DFT results

Task: estimate the r2SCAN ΔSCF on r2SCAN+rVV10 geometries result for a Cl atom (in Cl3Ti; bonded to Ti; one of 3 alike) of the adsorbed product of the step TiCl4 → TiCl3* + Cl* on bare GaAs(110) surface (coverage 0.74 per nm²) (remark: not checked against measurements; the product may have lower forms).
Answer: initial-state part of the Cl 2p3/2 shift (relative to Cl bonded to Ti in gaseous TiCl4) 0.32 eV

Q: What does HISS + transition-state theory with r2SCAN prefactors give for interstitial H in a-InGaZnO4 at a reduced density of 4.75 g/cm³ (mean over samples) (remark: a learned potential made the glass; the activation energy is too high, to judge by measurements)?
A: The log10 of the defect's diffusivity in cm²/s (charge +1, at 100 °C) is -21.9, the log10 of the defect's diffusivity in cm²/s (charge +1, at 200 °C) is -17.6, the log10 of the defect's diffusivity in cm²/s (charge +1, at 300 °C) is -14.8 and the log10 of the defect's diffusivity in cm²/s (charge +1, at 400 °C) is -12.9.

Task: estimate the HSE06 on r2SCAN geometries result for a Zn atom (bonded to 5 O; 3.73 Å from the defect) at an O vacancy with one H 2.1 Å away (charge -1; as H on metal; the missing O was bonded to 1 Ga and 2 Zn; the metals nearest to the vacant site are Ga at 1.5 Å, Zn at 1.6 Å, Zn at 1.9 Å, Ga at 3.3 Å and Zn at 3.4 Å) in amorphous InGaZnO_x (In/Ga/Zn molar ratio 1/1/4) (remark: such values missed their lab check; a learned potential made the glass; it may ionize in a larger cell; metals trap two of the electrons, and in HSE06 such forms are almost never as stable as charge +1).
Answer: quadrupole coupling C_Q of ⁶⁷Zn 17.5 MHz

Task: estimate the r2SCAN+rVV10 on rev-vdW-DF2 geometries result for an ordered monolayer of the phosphonic acid C6H2F5O3P (R-PO(OH)2 → RPO3H* + ½ H2, R = pentafluorophenyl) on bare Ta(110) (3.72 molecules per nm², 2 per cell) (remark: this kind of calculation missed its lab check; such changes were mostly too negative).
Answer: change in work function on coating -1.26 eV

Q: What does LAK on r2SCAN geometries give for a Ga atom (bonded to 4 O; 1.56 Å from the defect) at an O vacancy (charge +2; the missing O was bonded to 3 Ga; nearest metals Ga at 1.6 Å, Ga at 2.0 Å, Ga at 2.1 Å, In at 2.9 Å and Ga at 3.6 Å) in amorphous indium gallium oxide with an atomic In:Ga ratio of 1:5 (remark: such values missed their lab check; a learned potential made the glass)?
A: The quadrupole coupling C_Q of ⁷¹Ga is -12.4 MHz.

Task: estimate the HSE06 on r2SCAN geometries result for β-Ga2O3:I (C2/m) with [I] = 3.2×10²¹ cm⁻³ (5.56% of the O sites) (periodic array of neutral dopants, site beside 3 Ga (1 of them tetrahedral), at the undoped r2SCAN lattice, no spin-orbit coupling) (remark: this method missed its lab check; the mass is rough, as the band is strongly mixed).
Answer: optical effective mass of the electrons 0.592 m_e and unscreened plasma energy 2.72 eV

Task: estimate the HSE06 at r2SCAN's lattice result for Si on Zr's site next to Si on Zr's site in monoclinic ZrO2 (P21/c) (charge 0, C1 symmetry).
Answer: mean distance from Si to 4 O neighbours (for the defect's Si with the shorter distance to its nearest O, 72-site cell, one k-point) 1.646 Å and mean distance from Si to 3 O neighbours (for the defect's Si with the longer distance to its nearest O, 72-site cell, one k-point) 1.784 Å

Q: What does harmonic transition-state theory on optB88-vdW//rev-vdW-DF2 give for the reaction AlH(CH3)2* → AlH(CH3)* + CH3* on Al-terminated θ-CuAl2(001) precovered with 3.8 (Cp) per nm² (1.83 nm² cell) (remark: the same calculation in rev-vdW-DF2 missed its lab check on clean surfaces' barriers; the barrier may be far too high, as the path may not begin at the reactant's lowest pose; the saddle has no imaginary mode on a rigid slab; the surface itself rearranges; the layer rearranges into a higher form than its reference, and a lower one may exist; the search may have missed a lower arrangement of the layer)?
A: The log10 of the reaction probability per collision from the gas (300 °C, if the layer doesn't block it) is -10.3.